First-principles data

According to r2SCAN meta-GGA, a free-standing 0.87 nm diameter [0001] nanowire of TaSi2 (space group P6222) (27 atoms per repeat, as Ta9Si18) (remark: not checked against measurements; partly reconstructed from the ideal cut; magnetic here, unlike the bulk, perhaps spuriously) has an energy per atom relative to the bulk crystal at 0 K of 0.944 eV per atom and an energy relative to bulk, normalised to the nominal surface area (T = 0 K) of 2.28 J m-2.